Calculated properties

| Compound | Space group | Functional | Result |
|---|---|---|---|
| InNi2Mg3 | Fd-3m, no. 227 | r2SCAN | reflectivity (450 nm) 62 %; reflectivity (550 nm) 67 %; reflectivity (633 nm) 68 %; reflectivity (650 nm) 69 % |
| NiCu4Sn | Pmmn | r2SCAN | interband part of Im ε(ω) at a photon energy of 0.5 eV 79; interband part of Im ε(ω) at a photon energy of 0.75 eV 35; interband part of Im ε(ω) at a photon energy of 1 eV 21; interband part of Im ε(ω) at a photon energy of 1.25 eV 17; interband part of Im ε(ω) at a photon energy of 1.5 eV 17; interband part of Im ε(ω) at a photon energy of 2 eV 16 |
| C8H20Cu4N2O18P4 | P-1, no. 2 | r2SCAN+rVV10 | ratio of bulk modulus to shear modulus 2.13; P-wave velocity V_P 4.90 km/s; shear wave velocity 2.64 km/s; average speed of sound 2.94 km/s; T_D 415 K; minimum lattice thermal conductivity 1.3 W/m·K |
| Sr2VO9P2 | Cc, no. 9 | r2SCAN+U | bulk elastic modulus 106 GPa |
| Zn4Au3Mg | Immm, no. 71 | r2SCAN | minimum Au–Zn interatomic distance 2.67 angstrom; minimum Mg–Au interatomic distance 2.75 angstrom |
| Ir3Rh2Y | P6/mmm, no. 191 | r2SCAN | formation energy from the elements -0.37 eV atom⁻¹ |
| Li2GeSiS4 | Pmn21, no. 31 | HSE06 | calculated min. direct gap 2.86 eV; calculated SOC-corrected band gap 2.46 eV |
| Ca2Sc2CBi2 | I4/mmm, no. 139 | r2SCAN | magnitude of the Sc quadrupole coupling constant 63.3 MHz; frequency of the uppermost Sc NQR line 13.6 MHz; principal EFG component V_zz at the C site 0.92 ×10²¹ V/m²; electric field gradient asymmetry η at the carbon nucleus 0.00; principal EFG component V_zz at the Bi site 4.26 ×10²¹ V/m²; electric field gradient asymmetry η at the bismuth nucleus 0.00 |
| Sc4PTe2Se | P2/m | r2SCAN | calculated band gap E_g 0.00 eV |
| MnPuF6·3H2O | Cc, no. 9 | r2SCAN+U | minimum O–H interatomic distance 0.97 angstrom; minimum H–F interatomic distance 1.65 angstrom; minimum Mn–F interatomic distance 2.06 angstrom; minimum Pu–F interatomic distance 2.23 angstrom |
| Mn4SiSb2 | I4/mcm | r2SCAN | total magnetic moment per atom 0.00 Bohr magnetons per atom |
| C10H8BrNO3 | P21 | r2SCAN+rVV10 shifted to the HSE06 gap | refractive index (589 nm, nearly ⊥ bc plane) 1.61; refractive index at 589 nm at 3° to the c axis 1.91; real part of the refractive index for E ∥ b at 589 nm 2.12 |